{"formula": "DyCuOSe", "sg": "P4/nmm, No. 129", "case": "(103) facet", "xc": "r2SCAN+rVV10", "surface energy γ [J/m^2]": 1.02}